formula; symmetry; theory; yttrium electric field gradient (Vzz) [×10²¹ V/m²]; asymmetry parameter η of the Y EFG tensor
Rb2HoYSe4; P2/m; r²SCAN+rVV10; 1.34; 0.09